[PBE] YAlO3 [R-3c], Ba substituting for Y, 12.5% Ba (remark: doubtful: the moment doesn't fit the electron count, so bands are partly filled on this k-mesh): net spin moment of the cell = 0.779 μB, largest spin moment on one atom = 0.093 μB
[Stillinger-Weber (force field)] Zn₃SSeTe [P3m1]: volume = 23.9 Å³/atom
[PBEsol] (11-20) EuZn₂P₂ surface [P-3m1], 6.0 Å thick: net moment = 1.40 μB/atom
[r²SCAN] HfZr₂N₃ [P-3m1]: lattice constant a = 3.223 Å, lattice constant c = 7.927 Å
[PET-OMat-S (machine-learned potential)] Hf4Sn3 [P6/mmm]: volume = 22.3 Å³/atom
[PBE] VCoNiSi₃ [R3m], neutral missing vanadium atom, 24 atoms per supercell, pure elements as reference (remark: doubtful: it includes the strain energy of another functional's geometry): defect formation energy = 2.19 eV
[PBE+D3(BJ)] (0 0 1) Cu₃Al₂ surface [C2/m], 8.5 Å thick: density of states within about 0.2 eV of the Fermi level = 0.338 states/eV per atom
[PBEsol] W2MoS3Se3, Br substituting for S (site 2 of 3) in a sheet, 1 in 9: electron affinity = 3.88 eV